| compound | space group | case | method | calculated band gap [eV] |
|---|---|---|---|---|
| NS₂O | P1̄ | at 6 GPa | DD-r2SCANH | 2.9 |